Task: estimate the r2SCAN meta-GGA result for SrHfCu10 in Pmmm.
Answer: formation energy per atom -0.03 eV per atom

Q: What does r2SCAN meta-GGA give for Pd6AuSn2 in C2/m?
A: The reflectance at a wavelength of 450 nm is 45 %, the reflectance at a wavelength of 550 nm is 56 %, the reflectance at a wavelength of 633 nm is 63 % and the reflectance at a wavelength of 650 nm is 64 %.

Task: estimate the r2SCAN meta-GGA result for Ca3GaSn3 in C2/m.
Answer: mean atoms-in-molecules (AIM) basin volume for Ca 15.9 Å³, mean atoms-in-molecules (AIM) basin volume for Ga 25.7 Å³ and mean atoms-in-molecules (AIM) basin volume for Sn 40.7 Å³

Task: estimate the r2SCAN meta-GGA result for gallium chloride (GaCl3) in C2/m.
Answer: bandgap (r2SCAN, SOC not included) 4.74 eV

Task: estimate the r2SCAN meta-GGA result for CsK4Cu3F12 in Im-3.
Answer: 5p orbital population per Cs atom (occupied states) 5.9, Cs 5p-band center vs. E_F (occupied states) -7.22 eV, 3p orbital population per K atom (occupied states) 6.0, K 3p-band center vs. E_F (occupied states) -11.13 eV, 3d orbital population per Cu atom (occupied states) 8.9 and Cu 3d-band center vs. E_F (occupied states) -2.29 eV

Q: What does r2SCAN meta-GGA give for La2Au3ZnGe4 in P-4m2?
A: The mean atoms-in-molecules (AIM) basin volume for La is 22.6 Å³, the mean atoms-in-molecules (AIM) basin volume for Au is 24.0 Å³, the mean atoms-in-molecules (AIM) basin volume for Zn is 15.8 Å³ and the mean atoms-in-molecules (AIM) basin volume for Ge is 18.7 Å³.

Q: What does r2SCAN meta-GGA give for Tl5YF8 in I-4?
A: The effective mass of holes in the a–b plane is 1.5 m0 and the c-axis hole effective mass is 1.2 m0.

Q: What does r2SCAN+rVV10 give for Ba2MgAl2Sb4 in C2/m?
A: The bulk modulus K is 39 GPa.

Q: What does r2SCAN meta-GGA give for Sr3Rh8B6 in Fmmm?
A: The elastic modulus c44 is 84.5 GPa, the elastic modulus c55 is 87.1 GPa and the elastic modulus c66 is 84.9 GPa.

Task: estimate the r2SCAN meta-GGA result for Cs2AcF6 in P-62m.
Answer: DOS(E_F) (with SOC) 0.92 per eV per atom

Q: What does r2SCAN+rVV10 give for Cs2Ag2BaI6 in C2/m?
A: The mean atoms-in-molecules (AIM) basin volume for Cs is 43.8 Å³, the mean atoms-in-molecules (AIM) basin volume for Ag is 24.9 Å³, the mean atoms-in-molecules (AIM) basin volume for Ba is 29.4 Å³ and the mean atoms-in-molecules (AIM) basin volume for I is 56.4 Å³.

Q: What does r2SCAN+rVV10 give for MgSeO3·6H2O in R3?
A: The c-axis hole effective mass is 3.2 m0.

Task: estimate the r2SCAN+U result for BaCu8Mg2V6O26 in Pm.
Answer: mean atoms-in-molecules (AIM) basin volume for Ba 23.9 Å³, mean atoms-in-molecules (AIM) basin volume for Cu 9.7 Å³, mean atoms-in-molecules (AIM) basin volume for Mg 4.8 Å³, mean atoms-in-molecules (AIM) basin volume for V 7.4 Å³ and mean atoms-in-molecules (AIM) basin volume for O 14.1 Å³

Task: estimate the r2SCAN meta-GGA result for MgFePd14 in P4/mmm.
Answer: formation energy per atom -0.17 eV per atom

Q: What does r2SCAN meta-GGA give for Mg2Ni3P in P63/mmc?
A: The density of states at the Fermi level is 0.58 per eV per atom.

Task: estimate the r2SCAN+rVV10 shifted to the HSE06 gap result for PaI4F in I4/m.
Answer: static index of refraction (electronic only) 2.14, electronic contribution to the dielectric constant 4.58, n at 589 nm 2.33, zero-frequency electronic birefringence Δn(0) 0.480, birefringence Δn at 589 nm 0.663 and direct absorption edge (α = 1 μm⁻¹) 2.55 eV

Task: estimate the r2SCAN meta-GGA result for NaLi3SiO4 in I4_1/a.
Answer: Na-site V_zz -0.73 ×10²¹ V/m², η_Q(Na) 0.97, magnitude of the Na quadrupole coupling constant 1.83 MHz, maximum sodium nuclear quadrupole resonance (NQR) frequency 1.05 MHz, Si-site V_zz 0.87 ×10²¹ V/m² and η_Q(Si) 0.80

Task: estimate the r2SCAN meta-GGA result for Nb2MoRu in P4/mmm.
Answer: reflectance at a wavelength of 450 nm 58 %, reflectance at a wavelength of 550 nm 64 %, reflectance at a wavelength of 633 nm 68 % and reflectance at a wavelength of 650 nm 69 %

Task: estimate the r2SCAN meta-GGA result for Y5In2Si in Pbam.
Answer: real part of the dielectric function at 633 nm -2.1 and ε″(633 nm) 15

Task: estimate the r2SCAN+rVV10 result for ScIn2Br5 in C2/c.
Answer: mean atoms-in-molecules (AIM) basin volume for Sc 10.4 Å³, mean atoms-in-molecules (AIM) basin volume for In 29.6 Å³ and mean atoms-in-molecules (AIM) basin volume for Br 34.8 Å³

Task: estimate the r2SCAN+rVV10 result for Ba2CuGa in R3m.
Answer: 4p orbital population per Ga atom (occupied states) 3.2 and Ga 4p-band center vs. E_F (occupied states) -1.54 eV

Q: What does r2SCAN meta-GGA give for Sr2SbO2Se2 in C2/m?
A: The Se-site V_zz is -22.3 ×10²¹ V/m² and the η_Q(Se) is 0.23.

Q: What does HSE06 hybrid DFT give for potassium hexabromohafnate (K2HfBr6) in Fm-3m?
A: The theoretical min. direct gap is 4.21 eV, the theoretical E_g (with SOC) is 4.04 eV and the theoretical lowest direct bandgap including spin-orbit interaction is 4.04 eV.

Q: What does r2SCAN meta-GGA give for Sr2MgAg2 in C2/m?
A: The reflectance at a wavelength of 450 nm is 69 %, the reflectance at a wavelength of 550 nm is 72 %, the reflectance at a wavelength of 633 nm is 74 % and the reflectance at a wavelength of 650 nm is 74 %.